formula	space group	case	theory	calculated energy gap [eV]
monoclinic KNa2TlBrCl3	Pm, no. 6	-	r2SCAN+rVV10	3.94
AcAgOSe	P4/nmm	-	TM	1.19
tetragonal Pd2Ni4ZnCd5	I4/mmm, no. 139	at p = 3 GPa	HSE12s	0.00
orthorhombic BaCu3O4	Cmmm, no. 65	+3% strain applied along the [001] axis	BEEF-vdW	0.00
tetragonal KMg4Sb3	P4/mmm, no. 123	-	PBEsol+D3(BJ)	0.40
tetragonal Cu2STe	P-4m2, no. 115	+1.6% equibiaxial strain in (100)	HSE06	0.00
orthorhombic Li2CdGeSe2Te2	Fmm2, no. 42	-	r2SCAN+rVV10	0.87
triclinic Ag2B2SeS3	P1, no. 1	-	evGW0@PBEsol	2.50
tetragonal TaGe	I41md, no. 109	-	HISS	0.00
La3LuO6	P3m1	at 20 GPa	HSE06	5.35
orthorhombic Zr3VN2	Amm2, no. 38	-	HSE06	0.00
rhombohedral Pb4SnS4Se	R-3m, no. 166	-1% equibiaxial strain in (0001)	HISS	0.51